According to r2SCAN+rVV10, HfNb2N3 (Immm) (at the lattice parameters of HfZr2N3) has an electronic density of states near the Fermi level (within about 0.2 eV) of 0.311 states/eV per atom.
According to PBE, Eu3PBi (P-6m2) (on the lattice of Ba3PBi) has an electronic density of states near the Fermi level (within about 0.2 eV) of 0.845 states/eV per atom, a degree of spin polarisation around EF of 94.70 % and a maximum atom-resolved spin moment of 6.853 Bohr magnetons.
At the PBEsol level, ScInO3 (Pm-3m) shows an electronic density of states near the Fermi level (within about 0.2 eV) of 0.518 states/eV per atom, a Hill-averaged shear modulus GH of 40.43 GPa, a Hill Young's modulus EH of 110.6 GPa, a C11 of 260.6 GPa, a C12 of 78.03 GPa and a C44 of 21.75 GPa.
According to LDA, L12 Pt3Ga (remark: doubtful) has an electronic density of states near the Fermi level (within about 0.2 eV) of 0.604 states/eV per atom.
At the optB86b-vdW level, K2BiNbO6 (Pm) (at the lattice parameters of K2TaNbO6) (remark: doubtful) shows an electronic density of states near the Fermi level (within about 0.2 eV) of 0.056 states/eV per atom.
At the PBEsol level, Cd4Se3S (Pm-3m) ((001) biaxial strain, ε = +1%) (remark: doubtful) shows an electronic density of states near the Fermi level (within about 0.2 eV) of 0.157 states/eV per atom.
According to PBE, discandium carbide (Sc2C) (P-3m1) has an electronic density of states near the Fermi level (within about 0.2 eV) of 0.899 states/eV per atom and a Fermi-surface average of vF of 2.100 10⁵ m/s.
According to revPBE, CrWN2 (P-6m2) (-1.5% biaxial strain in (0001), no Poisson relaxation) has an electronic density of states near the Fermi level (within about 0.2 eV) of 0.728 states/eV per atom, a Fermi-surface average of vF of 3.376 10⁵ m/s, a degree of spin polarisation around EF of 25.92 % and a maximum atom-resolved spin moment of 0.683 Bohr magnetons.